[PBEsol] Zr₂TiN₃(001) in #139, d_slab = 20.3 Å (remark: doubtful: it includes the strain energy of another functional's geometry): surface energy = 1.36 J/m²
[r2SCAN+D4] AgAu in #166: density of states within about 0.4 eV of the Fermi level = 0.260 states/eV per atom
[PBE+D3(BJ)] InTe in R3m, sheet, 2 layers: mean distance to the nearest neighbour = 2.815 Å, height between the outermost atoms = 14.29 Å, mean spacing of the layers = 8.704 Å
[PBEsol] Al₃GaSb₂As₂ in #35: bulk modulus = 61 GPa
[PBE+D3(BJ)] CdHgZr₂P₃Cl₃ in #8: electron effective mass = 0.44 electron masses
[LDA] ScAlIn₂O₆ in #146 (remark: doubtful: it includes the strain energy of another functional's geometry): formation energy = -2.73 eV per atom
[PET-OMat-S (machine-learned potential)] TaNbWCo₉ in #160: volume = 11.9 Å³ per atom
[HSE06@PBE] corundum-type In₂O₃(0001) in #167, d_slab = 7.2 Å: calculated smallest direct gap = 3.006 eV; vs measured: bulk In2O3 (cubic bixbyite, Ia-3): optical gap 3.75 eV
[MEAM (force field)] Co₅Pt in #10: shear modulus (Hill average) = 77.92 GPa, Young's modulus (Hill average) = 208.2 GPa, Poisson's ratio (Hill average) = 0.336, longitudinal speed of sound in a polycrystal = 5.308 km/s, transverse speed of sound in a polycrystal = 2.639 km/s, elastic Debye temperature = 383.9 K
[PBE] B2 CuZn, In_Zn defect, sublattice concentration 1/16: lattice constant a = 2.977 Å, mean distance from the doped site to its 8 nearest neighbours = 2.662 Å, change in volume per atom = 1.988 %
[PBEsol] AgAuO in #67, Ag_Au⁰ defect, 24-atom cell, μ_i = μ_i(pure element): formation energy = -0.14 eV
[PBE] GeSi₃(112̄0) in #160, hydrogen-terminated film, 11.6 Å thick: electron affinity = 3.62 eV
[HSE06] NbN, (101̄0)-cut slab, thickness ≈ 8 Å, Ta substituted for the outermost Nb: calculated band gap = 0.00 eV
[PBE+D3(BJ)] Sn₂S₃Se in #8, two-dimensional crystal, 1-layer (remark: doubtful): ionization energy = 6.40 eV
[HSE06@PBE] Mg₂SnS₃(101̄0) in #164, d_slab = 13.1 Å: calculated band gap = 1.66 eV
[PBE+D3(BJ)] TaMo3S6Te2 in P-6m2, neutral Te vacancy, 36-atom cell: density of states within about 0.4 eV of the Fermi level = 0.253 states/eV per atom
[PBEsol] Mn₂CoAu(110) in #123, d_slab = 6.3 Å (remark: not the ground state): density of states within about 0.2 eV of the Fermi level = 0.714 states/eV per atom, spin polarisation near the Fermi level = -31.39 %
[LDA] MgCd3HgTe5 in Imm2 (remark: doubtful: it includes the strain energy of another functional's geometry): formation energy = -0.33 eV per atom
[MACE-MPA-0 (machine-learned potential)] CdZnAl4O8 in C2/m: volume = 10.4 Å³ per atom
[MACE-MPA-0 (machine-learned potential)] SnS₂(110) in #122, d_slab = 8.1 Å: surface energy = 0.43 J/m²
[PBEsol+D3(BJ)] CdZnCl₄ in #12: shear modulus (Hill average) = 15.63 GPa, Young's modulus (Hill average) = 40.42 GPa
[PBE+D3(BJ)] Ga3Te2Se in C2/m: mean spacing of the layers = 7.239 Å
[r2SCAN] HgZnSeTe(112̄0) in #156, d_slab = 8.5 Å: mean distance to the nearest neighbour = 2.541 Å, distance between the film's outermost nuclei = 7.512 Å, shortest distance between two atoms = 2.403 Å
[PBEsol] AlB2-type VB₂(112̄0), d_slab = 6.0 Å: density of states within about 0.2 eV of the Fermi level = 0.343 states/eV per atom